band alignment (HSE06, as a correction to r2SCAN+rVV10) predicts that the (11-20) surface plane of trigonal CaSnF6 (space group P-31c) (against: CdTe) (remark: about 0.8 eV less on a face of like energy) has an E_CBM − E_CBM(CdTe) for the most stable facet in HSE06 of 0.17 eV and a HSE06 limiting barrier height for carriers from CdTe of 0.17 eV.